Q: What does ωB97X-D3(BJ) give for the product adduct in the gas-phase ligand-exchange reaction of Ni(CH2CHCH2)2 with Si2H6 to give NiH(CH2CHCH2) and CH2CHCH2SiH2SiH3 (total electron spin 0)?
A: The Mayer bond order for the additional inter-reactant C-Si bond is 0.25 and the Hirshfeld charge of the first reactant fragment is 0.00 e.